{"compound": "Ti2PtPd", "space_group": "Cmmm", "system": "neutral Pt-on-Ti antisite defect (PtTi), 32 atoms per supercell", "method": "r2SCAN meta-GGA", "mean outward relaxation of the nearest neighbours around the defect [Å]": -0.019, "largest displacement of a host atom [Å]": 0.135}
{"compound": "Co6Al5Ge", "space_group": "Cmmm", "system": "(010) surface, 18.0 Å film", "method": "DFT (PBEsol)", "surface formation energy [J m⁻²]": 2.12}
{"compound": "KZnP(11-20) surface", "space_group": "P63/mmc", "system": "4.0 Å thick", "method": "DFT (PBEsol)", "E_vac − E_VBM [eV]": 3.17}
{"compound": "Ba3TiSn2O9", "space_group": "P-3m1", "system": "substitutional Pb impurity at the Sn site (PbSn), 1 out of 4", "method": "HSE06 hybrid DFT", "remark": "doubtful: it includes the strain energy of another functional's geometry", "ΔE_sub [eV]": 2.96}
{"compound": "Ti2Ni", "space_group": "I4/mcm", "method": "DFT (PBEsol)", "DOS near E_F (about ±0.2 eV) [states/eV per atom]": 1.513}
{"compound": "RbAgS3", "space_group": "C2/c", "method": "DFT (PBEsol)", "CBM effective mass [m0]": 0.42}
{"compound": "Zr2VCN2", "space_group": "P3m1", "system": "substitutional Mn impurity at the vanadium site (Mn(V)), 1 out of 4", "method": "DFT (PBEsol)", "DOS near E_F (about ±0.4 eV) [states/eV per atom]": 0.343, "spin polarization P close to the Fermi level [%]": 9.66, "net magnetic moment of the simulation cell (spin only) [Bohr magnetons]": 3.714, "largest local magnetic moment (spin contribution) [Bohr magnetons]": 2.253}
{"compound": "fluorite-type CoSi2", "space_group": "Fm-3m", "system": "Cd substituting for Si, 25% Cd", "method": "optB88-vdW", "DOS near E_F (about ±0.4 eV) [states/eV per atom]": 0.593}